First-principles data

formula, symmetry, method, result
C4H10AuO2PSe2, Iba2, r²SCAN+rVV10 shifted to the HSE06 gap, refractive index for 589 nm light polarised parallel to the a-axis 2.01; RI at 589 nm (along b) 1.97; RI at 589 nm (along c) 2.44
C12H18N4, P21/c, r²SCAN+rVV10, elastic constant C11 23.2 GPa; elastic constant C12 10.8 GPa; elastic constant C13 4.8 GPa; elastic constant C22 19.3 GPa; elastic constant C23 11.7 GPa; elastic constant C33 14.5 GPa
Au6 Ba2 Ga1, "P-3m1, no. 164", r2SCAN, "Ga 4p electron count per atom (filled states) 2.5; gallium 4p band centre (filled states only, Fermi level at zero) -3.05 eV"
YPd2Al9, I41/amd, r2SCAN, bandwidth of hyperbolic dispersion 0.00 eV; average interband ε₂ between 800 and 2500 nm 74
Al1 Fe2 Ir2 Ti2 Zn1, "P-4m2, no. 115", r2SCAN, "Zn 3d electron count per atom (filled states) 9.9; zinc 3d band centre (filled states only, Fermi level at zero) -7.11 eV; Al 3p electron count per atom (filled states) 2.5; aluminum 3p band centre (filled states only, Fermi level at zero) -3.72 eV"
Mn3CrSe6, R3, r2SCAN, ⟨q_Bader⟩(Mn) 1.19 e; ⟨q_Bader⟩(Cr) 1.24 e; ⟨q_Bader⟩(Se) -0.80 e
Cu1 La2 Pt1 Sn4, "Amm2, no. 38", r2SCAN, resistivity–mean free path product along the worst axis 45.8 ×10⁻¹⁶ Ω m²
Fe3 Sc2 Sn1, "P6_3/mmc, no. 194", r2SCAN, "optical dielectric constant (real part, 633 nm) -2.5; absorptive part ε_2 of the complex permittivity for 633 nm light 19"